DFT results

Rb₃MnO₄ in C2 | r2SCAN+U | conduction-band effective mass: 7.30 m_0
Rb5GdO4 in Pmmn | r2SCAN+rVV10 | conduction-band effective mass: 0.47 m_0